Q: What does r2SCAN+rVV10 give for iPrOH adsorbed on Si(111), with one Cl on each top Si atom (adsorbed as the whole molecule, 0.87 per square nanometre)?
A: The shortest nonbonded distance from adsorbate O to surface Cl is 3.17 Å.